First-principles data

1. underdense amorphous InGaZnO4 of density 4.75 g/cm³, Zn atom (bonded to 4 O; 2.74 Å from the defect) at interstitial H (charge +1; as a hydroxyl; nearest metals Zn at 2.4 Å, Ga at 2.5 Å, Zn at 2.7 Å, Zn at 3.3 Å and Zn at 3.3 Å): LAK on r2SCAN geometries (remark: such values missed their lab check; a learned potential made the glass; includes a lasting rearrangement of the glass) quadrupole coupling C_Q of ⁶⁷Zn 25.6 MHz
2. otherwise clean Ge(001)-2×1 with an in-plane strain of +1.5%, reaction H* + H* → H2(g) (recombinative desorption) at the two atoms of one dimer (Ge-H and Ge-H), in-plane supercell area 2.64 nm²: r2SCAN+rVV10 H-H distance at the transition state (a bond that the reaction forms) 1.01 Å, Ge-H distance at the transition state (a bond that the reaction breaks, shorter of two) 1.78 Å, Ge-H distance at the transition state (a bond that the reaction breaks, longer of two) 1.89 Å, lower bound on the transition state's imaginary frequency 1086 cm-1
3. alpha-quartz SiO2 (space group P3221), Zr on Si's site next to interstitial F, charge -1, atom: F with 1 Zr at 2.01 Å and 3 O at 2.49 to 2.56 Å, part of the defect: PBEsol ΔSCF on r2SCAN geometries (remark: such values missed their lab check, which had only other elements) core-level F 1s binding-energy shift (relative to F on O's site at charge +1) -7.52 eV
4. the reaction SiHF* → SiH* + F* on Rh(211): rev-vdW-DF2 F-Si distance in the transition state (breaking bond) 2.35 Å, magnitude of the transition state's imaginary frequency (rigid slab) 201 cm-1, net Bader charge on the adsorbate in the transition state 0.29 e, zero-point correction to the forward barrier -0.01 eV
5. the gas-phase dissociative electron attachment e⁻ + ZnI2 → ZnI + I⁻: B2GP-PLYP-D3(BJ)//ωB97X-D3(BJ) (remark: not checked against measurements) thermochemical threshold energy at 0 K 0.24 eV
6. iPrOH adsorbed on Si(110), with one H on each top Si atom, 0.80 intact molecules per nm²: rev-vdW-DF2//r2SCAN+rVV10 (remark: not checked against measurements) adsorption energy (negative if bound) -0.28 eV
7. C at a Σ17(530)[001] STGB of bcc Mo, solute coverage of one atom per 0.87 nm²: r2SCAN (remark: only its sign was checked against measurements) Rice-Wang change in the work of separation per solute atom (negative if embrittling) (solute at its most stable site on either fracture surface) -0.31 eV, change in the work of separation per area (solute at its most stable site on either fracture surface) -0.06 J/m²
8. monoclinic HfO2 (space group P21/c), interstitial Ru, net spin 2 μB at charge +2 and 1 μB at charge +1: r2SCAN (remark: the spin is unsure) mass-weighted displacement ΔQ between the charge states (+2/+1) 1.75 amu^½ Å, largest displacement of an atom between the charge states (+2/+1) 0.08 Å